First-principles data

We ran r2SCAN meta-GGA on GaZnCuF6 in P-31c and found that its ρλ figure of merit along the worst transport axis is 754 ×10⁻¹⁶ Ω m². When Ga2Au10Ag in Fmmm is calculated with r2SCAN meta-GGA, the ρλ figure of merit along the worst transport axis is 21.7 ×10⁻¹⁶ Ω m². When BiNd2N in P4/nmm is calculated with r2SCAN+rVV10, the ρλ figure of merit along the worst transport axis is 115 ×10⁻¹⁶ Ω m². When MgLa5S8 in I-4 is calculated with r2SCAN meta-GGA, the ρλ figure of merit along the worst transport axis is 72.0 ×10⁻¹⁶ Ω m². We ran r2SCAN meta-GGA on Mg3AgZn2 in Cmmm and found that its ρλ figure of merit along the worst transport axis is 10.9 ×10⁻¹⁶ Ω m². We ran r2SCAN meta-GGA on FeMn2B2 in Cmmm and found that its ρλ figure of merit along the worst transport axis is 13.4 ×10⁻¹⁶ Ω m² and its spin polarization P of the electric current is 20 %. We ran r2SCAN meta-GGA on AlVNb in Imma and found that its ρλ figure of merit along the worst transport axis is 20.7 ×10⁻¹⁶ Ω m². When Sn4Cu9Nd in I4/mcm is calculated with r2SCAN meta-GGA, the ρλ figure of merit along the worst transport axis is 38.2 ×10⁻¹⁶ Ω m². When Sc2Ir2GaAl3 in Cm is calculated with r2SCAN meta-GGA, the ρλ figure of merit along the worst transport axis is 15.2 ×10⁻¹⁶ Ω m². We ran r2SCAN+rVV10 on PtCs5Sb2 in R-3m and found that its ρλ figure of merit along the worst transport axis is 136 ×10⁻¹⁶ Ω m² and its spin polarization P of the electric current is -94 %. When SnRuY2Si in C2/m is calculated with r2SCAN meta-GGA, the ρλ figure of merit along the worst transport axis is 56.9 ×10⁻¹⁶ Ω m². We ran r2SCAN meta-GGA on Fe5ZrSi3 in P4/mmm and found that its ρλ figure of merit along the worst transport axis is 31.8 ×10⁻¹⁶ Ω m². When AlLaCa in C2/m is calculated with r2SCAN meta-GGA, the ρλ figure of merit along the worst transport axis is 80.2 ×10⁻¹⁶ Ω m². We ran r2SCAN meta-GGA on AlZn3Ag12 in P4/mmm and found that its ρλ figure of merit along the worst transport axis is 11.3 ×10⁻¹⁶ Ω m². When Au3La2Sr in P4/mmm is calculated with r2SCAN meta-GGA, the ρλ figure of merit along the worst transport axis is 22.5 ×10⁻¹⁶ Ω m². We ran r2SCAN meta-GGA on PdW3B3 in Cmcm and found that its ρλ figure of merit along the worst transport axis is 16.7 ×10⁻¹⁶ Ω m². When Hf2RhGa2 in C2/m is calculated with r2SCAN meta-GGA, the ρλ figure of merit along the worst transport axis is 32.9 ×10⁻¹⁶ Ω m². We ran r2SCAN meta-GGA on YCe9O20 in P-1 and found that its ρλ figure of merit along the worst transport axis is 44.8 ×10⁻¹⁶ Ω m². We ran r2SCAN+rVV10 on AlSnS2 in P3m1 and found that its ρλ figure of merit along the worst transport axis is 162 ×10⁻¹⁶ Ω m². When Ti5MoMn4 in P4/mmm is calculated with r2SCAN meta-GGA, the ρλ figure of merit along the worst transport axis is 122 ×10⁻¹⁶ Ω m². When Al3Ag7La2 in P2/m is calculated with r2SCAN meta-GGA, the ρλ figure of merit along the worst transport axis is 20.0 ×10⁻¹⁶ Ω m². We ran r2SCAN meta-GGA on GaIn2Ni2 in Immm and found that its ρλ figure of merit along the worst transport axis is 13.7 ×10⁻¹⁶ Ω m². When Ag3Pd2Ba in P6/mmm is calculated with r2SCAN meta-GGA, the ρλ figure of merit along the worst transport axis is 18.3 ×10⁻¹⁶ Ω m². When Bi3SnPt2 in Pm is calculated with r2SCAN+rVV10, the ρλ figure of merit along the worst transport axis is 37.7 ×10⁻¹⁶ Ω m². We ran r2SCAN meta-GGA on AgPd3Zr2 in P4mm and found that its ρλ figure of merit along the worst transport axis is 26.0 ×10⁻¹⁶ Ω m². When MoPt2GeSi2 in Pmc21 is calculated with r2SCAN meta-GGA, the ρλ figure of merit along the worst transport axis is 54.2 ×10⁻¹⁶ Ω m². We ran r2SCAN meta-GGA on Ca4CuIn3 in P4/mmm and found that its ρλ figure of merit along the worst transport axis is 19.7 ×10⁻¹⁶ Ω m². We ran r2SCAN meta-GGA on RuMn8Mo3 in P3m1 and found that its ρλ figure of merit along the worst transport axis is 40.3 ×10⁻¹⁶ Ω m². When Ir2RhCaB2 in Cmmm is calculated with r2SCAN meta-GGA, the ρλ figure of merit along the worst transport axis is 23.2 ×10⁻¹⁶ Ω m². We ran r2SCAN meta-GGA on Sr4ScIn5 in P4/mmm and found that its ρλ figure of merit along the worst transport axis is 27.1 ×10⁻¹⁶ Ω m². We ran r2SCAN meta-GGA on MgAg3Au2 in Cmmm and found that its ρλ figure of merit along the worst transport axis is 11.0 ×10⁻¹⁶ Ω m². We ran r2SCAN meta-GGA on Pd4Ca7Sr3 in C2/m and found that its ρλ figure of merit along the worst transport axis is 41.1 ×10⁻¹⁶ Ω m².